First-principles data

wet-etch step in which aqueous OH⁻ breaks the Ge-Si bond of the SiGe cluster model Ge(GeH$_3$)(SiH$_3$)(OH)-SiH$_3$, 3 additional explicit H₂O, etchant at 1 mol L⁻¹, associative reaction path by PBE0-D3(BJ)/SMD//B3LYP-D4 (remark: this method missed its lab check; ωB97M-V's barriers for Ge and SiGe are far above those from measured etch rates) -> activation free energy at 25 °C (largest rise from the reactants or any earlier minimum) 87.1 kJ mol⁻¹, per-bond log10 TST rate (rate in s⁻¹) for 1 M etchant at T = 25 °C -2.5
wet-etch step in which liquid water breaks the Si-C bond of Si(OH)$_3$-CH$_2$SiH$_3$ (cluster model for SiC or SiCO), 1 further explicit water, in pure water, direct path with no adduct by LC-ωPBE-D3(BJ)/SMD//B3LYP-D4 (remark: this method missed its lab check) -> activation free energy at 25 °C (largest rise from the reactants or any earlier minimum) 201.5 kJ mol⁻¹, log10(k$_{Eyring}$/s⁻¹) per bond at 25 °C in pure water -22.5
Si-C bond scission in Si(OH)$_3$-CH$_3$ (low-k SiCOH cluster model) by aqueous F⁻ in the presence of NH$_4$⁺, associative route in 1 M pre-associated etchant with 3 extra explicit solvent waters by ωB97M-V/C-PCM//B3LYP-D4 (remark: this method missed its lab check) -> activation free energy at 25 °C (largest rise from the reactants or any earlier minimum) 162.1 kJ mol⁻¹, log10(k$_{Eyring}$/s⁻¹) per bond at 25 °C with 1 mol/L pre-associated etchant -15.6
splitting of the Si–O linkage of Si(OSiH$_3$)$_2$(NH$_2$)-OSiH$_3$ (a molecular model of silicon oxynitride) by a molecule of H$_3$PO$_4$ in aqueous media, 3 additional explicit H₂O, etchant at 1 mol L⁻¹, associative reaction path by PBE0-D3(BJ)/SMD//B3LYP-D4 (remark: this method missed its lab check; probably overstates the barrier, as another protonated group would leave first) -> activation free energy at 25 °C (largest rise from the reactants or any earlier minimum) 51.8 kJ mol⁻¹, per-bond log10 TST rate (rate in s⁻¹) for 1 M etchant at T = 25 °C 3.7